Simulation summary

HSE06 gives the monoclinic ordered Ga0.5Al0.5BP2(010) surface (space group #8) (film 8.7 angstroms in thickness) an ionisation energy of 5.89 eV.

r2SCAN gives Br substituting for S (site 1 of 2) in Cs2Ni3S4 (space group P63/mmc) (1 in 16) a net μ_spin per cell of 1 μ_B and a maximum local spin moment of 0.266 μ_B.

MACE-MPA-0 (machine-learned potential) predicts that K2Y2Si2SeS7 (space group P1) has an average volume per atom of 26.1 Å^3/atom.

r2SCAN predicts that orthorhombic CaPtAuAl2 (space group #42) has a Debye temperature from elastic wave velocities of 226.5 K.

PBEsol+DMFT gives the tetragonal ZrTa2Fe3(101) surface (space group #123) (film 11.6 angstroms in thickness) a maximum long-time d-shell magnetic moment in the paramagnetic phase of 2.277 μ_B and a maximum equal-time d-shell moment of 2.587 μ_B.

PBEsol gives Ta substituting for Zn (Ta_{Zn}) in chalcopyrite ZnSnAs2 (1/8 substitution) a ΔE_sub of 2.20 eV.

r2SCAN predicts that a neutral Au interstitial in Sr2AuAl7 (space group P4mm) (40-atom cell, from the pure elements) has a formation energy of 1.13 eV.

HSEsol predicts that the tetragonal ordered CdSe0.5Te0.5(110) surface (space group #122) (film 6.7 angstroms in thickness) has a computed minimum direct energy gap of 2.176 eV.

HSE06 predicts that the trigonal CuSnSb(11-20) surface (space group #156) (film 10.1 angstroms in thickness) has a density of states within about 0.2 eV of the Fermi energy of 0.303 states/eV per atom.

TM predicts that a neutral missing Ni atom (V_{Ni}) (next to 8 Al) in tetragonal IrPt2Ni3Al6 (space group #99) (48-atom supercell, referenced to the pure elements) (remark: doubtful: it includes the strain energy of another functional's geometry) has a formation energy of 1.38 eV.

HSE06 predicts that a neutral missing S atom (V_{S}) (site 1 of 2) in monoclinic Sn4AsSeS2 (space group #10) (32-atom supercell) has a density of states within about 0.4 eV of the Fermi energy of 0.247 states/eV per atom.

r2SCAN gives W2Ru3Ir3 (space group P-6m2) an a-axis length of 5.478 Å and a lattice parameter c of 4.374 Å.